The B(P) defect in ordered InAs₀.₂₅P₀.₇₅ [P-43m] (ordered phase of the alloy) was studied in r²SCAN+rVV10 (remark: the spin is unsure), where its unpaired-spin count for q = -1 equals 1, its unpaired-spin count for q = -2 equals 0.0 and its on-site magnetic moment of B in the -1 charge state, integrated over the PAW sphere equals 0.20 μ_B. The Coᵢ defect in zinc blende cadmium sulphide [F-43m] was studied in r2SCAN (remark: a lower state may be missing), where its unpaired-spin count for q = +2 equals 3, its unpaired-spin count for q = +1 equals 2, its on-site magnetic moment of Co in the +2 charge state, integrated over the PAW sphere equals 2.42 μ_B and its on-site magnetic moment of Co in the +1 charge state, integrated over the PAW sphere equals 1.89 μ_B. The Ta(Al) defect in zinc blende aluminum arsenide [F-43m] was studied in r2SCAN (remark: the spin is unsure), where its unpaired-spin count for q = +2 equals 0.0, its unpaired-spin count for q = +1 equals 1, its unpaired-spin count for q = 0 equals 2, its on-site magnetic moment of Ta in the +1 charge state, integrated over the PAW sphere equals 0.66 μ_B and its on-site magnetic moment of Ta in the 0 charge state, integrated over the PAW sphere equals 1.22 μ_B. The F(O) defect in rhombohedral BTO [R3m] was studied in r2SCAN, where its unpaired-spin count for q = +1 equals 0.0 and its unpaired-spin count for q = 0 equals 1.